DFT results

Q: What does PBE+D3(BJ) give for HfTaS2Se2 (space group Pm) (+1.5% biaxial strain in the (100) plane)?
A: The lattice constant a is 5.897 Å, the lattice constant b is 3.553 Å, the lattice constant c is 6.181 Å, the density is 7.456 g/cm³, the mean distance to the nearest neighbour is 2.535 Å and the shortest distance from Se to its first shell of neighbours is 2.602 Å.

Task: estimate the PBEsol result for Mo2WO9 (space group P-3m1) (at 5 GPa).
Answer: lattice constant a 5.326 Å, lattice constant c 6.522 Å, density 5.386 g/cm³, mean distance to the nearest neighbour 1.881 Å, shortest distance from W to its first shell of neighbours 1.887 Å and longest distance from W to its first shell of neighbours 1.887 Å